First-principles data

- MoCu6Al (P4/mmm): DFT (LDA) density of states within about 0.2 eV of the Fermi energy 0.360 states/eV per atom
- Pt4CuAl3 (P4/mmm): DFT (LDA) density of states within about 0.2 eV of the Fermi energy 0.266 states/eV per atom
- Sc2In2N (R-3m): DFT (LDA) density of states within about 0.2 eV of the Fermi energy 0.589 states/eV per atom
- ZrVSn (P4/nmm): DFT (LDA) density of states within about 0.2 eV of the Fermi energy 0.515 states/eV per atom
- Hf2IrCu (Fm-3m), on the lattice of Hf2FeCu: HLE17 density of states within about 0.2 eV of the Fermi energy 0.777 states/eV per atom, Fermi velocity averaged over the Fermi surface 3.842 10⁵ m/s
- CdSnSeTe (R-3m): rev-vdW-DF2 density of states within about 0.2 eV of the Fermi energy 0.113 states/eV per atom
- Ag2CdPbS2Se2 (Fmm2), +2.4% shear strain between [100] and [010]: PBEsol+D3 density of states within about 0.2 eV of the Fermi energy 0.166 states/eV per atom
- WCoIr (Imm2): r²SCAN+SOC density of states within about 0.2 eV of the Fermi energy 0.825 states/eV per atom, maximum local spin moment 1.438 μB, highest atom-resolved orbital moment m_L in absolute value 0.117 μB
- IrPt4 (I4/m), -2% uniaxial strain along [110]: DFT-PBEsol density of states within about 0.2 eV of the Fermi energy 1.511 states/eV per atom, energy relative to the unstrained structure 5.264 meV per atom, axial stress under uniaxial loading (tensile positive) -5.711 GPa
- Na4Zn (I4/mmm): DFT-HSE06 (remark: doubtful) density of states within about 0.2 eV of the Fermi energy 0.482 states/eV per atom
- Zr6CSb (R-3): DFT-r2SCAN density of states within about 0.2 eV of the Fermi energy 0.519 states/eV per atom
- NbMo4Pt2Cu (P-4m2): r²SCAN+SOC density of states within about 0.2 eV of the Fermi energy 0.723 states/eV per atom